Within r2SCAN on r2SCAN+rVV10 geometries, a surface P atom (bonded to H and 3 In; 0.4 Å below the adsorbate-free surface's top heavy atom) beside the adsorbed product of the step H2 → H* + H* (H2 dissociates at a bond to H) on InP(110) (clean surface) (adsorbed at an areal density of 0.68/nm²) (remark: the product may have lower forms) is found to have a Bader charge of P (ground state) of -0.17 e and a Bader charge of P (with the core hole, counting its charge) of -0.52 e.